DFT results

Zr3Fe4Al12 (P6_3/mmc, #194) | r2SCAN | heat of formation -0.4 eV per atom
spinel CdAl2O4 (Fd-3m) | r2SCAN+rVV10 | density 5.24 g/cm³ | signed distance to the hull of all other phases (positive above) 37 meV atom⁻¹ | cohesion energy 5.63 eV per atom
BaAc2Al2TiO9 (P3m1, #156) | r2SCAN | bulk modulus K 192 GPa
La5Al3Ti3O18 (P-1, #2), (-111) surface plane | r2SCAN | γ_surf 1.4 J/m^2